DFT results

Ge4La2Pd3Rh (P-4m2, no. 115) was studied in r2SCAN meta-GGA, where its average La Bader charge equals 1.61 e, its average Rh Bader charge equals -0.66 e, its average Pd Bader charge equals -0.78 e and its average Ge Bader charge equals -0.06 e.
Within r2SCAN meta-GGA, MgNb2Co2 (P4/mbm) is found to have a density of states at the Fermi level of 0.47 per eV per atom.
C6H4O2NI (P21) was studied in r2SCAN+rVV10, where its 2p orbital population per C atom (occupied states) equals 2.7, its occupied C 2p band center relative to the valence band maximum equals -4.50 eV, its 1s orbital population per H atom (occupied states) equals 0.7, its occupied H 1s band center relative to the valence band maximum equals -5.58 eV, its 2p orbital population per O atom (occupied states) equals 4.3 and its occupied O 2p band center relative to the valence band maximum equals -3.40 eV.
Gd3Fe4AmO12 (Pm) was studied in r2SCAN+U, where its magnetic polarization J equals 0.050 T.
Within r2SCAN+rVV10, LaRbS4V (P-1, no. 2) is found to have an average electron effective mass of 4.40 m_e.
Ba3CaCu (Pm-3m) was studied in r2SCAN meta-GGA, where its small-sphere absorption in water over the 400–700 nm range equals 59 μm²/μm³ and its small-sphere absorption in water over the 700–1350 nm range equals 5.9 μm²/μm³.
Within r2SCAN+rVV10, C15H12N2O6 (P-1, no. 2) is found to have a hole effective mass m_h* at 6° to the [1−10] axis of 9.7 m_e and a hole effective mass m_h* at 6° to the [110] axis of 15 m_e.
Within r2SCAN meta-GGA, Ca5Mg19Si12 (P-62m) is found to have a volume per atom of 21 Å3/atom.
Am2O6TiZr (I4/m, no. 87) was studied in r2SCAN+U, where its formation enthalpy equals -3.4 eV atom⁻¹.
Within r2SCAN meta-GGA, CrGaMnTa (F-43m, no. 216) is found to have a 4s orbital population per Ga atom (occupied states) of 1.1, a band center ε_4s − E_F of occupied Ga states of -7.67 eV, a 4p orbital population per Ga atom (occupied states) of 2.6 and a band center ε_4p − E_F of occupied Ga states of -3.48 eV.
IrLaP2Ru (P4/nmm, no. 129) was studied in r2SCAN meta-GGA, where its small-sphere absorption in water over the 400–700 nm range equals 13 μm²/μm³ and its small-sphere absorption in water over the 700–1350 nm range equals 6.6 μm²/μm³.
B6Nb2Ta3 (Cmmm, no. 65) was studied in r2SCAN meta-GGA, where its density of states at the Fermi level equals 0.25 per eV per atom.
Within r2SCAN meta-GGA, B2CaCoRu (I-4m2, no. 119) is found to have a ρλ product along the least favorable axis of 28.8 ×10⁻¹⁶ Ω m².
C14H12O8SZn (P2/c, no. 13) was studied in r2SCAN+rVV10, where its abs(C_Q) for S equals 1.41 MHz and its S NQR frequency ν_NQR (highest line) equals 0.797 MHz.
AgBiS2 (I4_1/amd, no. 141) was studied in r2SCAN shifted to the HSE06 gap, where its refractive index extrapolated to infinite wavelength equals 4.45, its high-frequency dielectric constant equals 19.8, its real part of the complex refractive index at 589 nm equals 4.17, its optical anisotropy Δn in the long-wavelength limit equals 1.057, its birefringence value (Δn) at λ = 589 nm equals 0.016 and its direct absorption onset at α = 1 μm⁻¹ equals 0.87 eV.
O13Sc2Se5 (P-1, no. 2) was studied in r2SCAN+rVV10, where its intralayer electron effective mass equals 4.6 m_e, its electron DOS mass m_de equals 5.6 m_e, its effective density of states in the conduction band at 300 K equals 3.3e+20 cm⁻³, its energy separation to the next conduction band equals 0.01 eV, its effective hole mass equals 2.2 m_e and its hole eff. mass (in-plane) equals 2.9 m_e.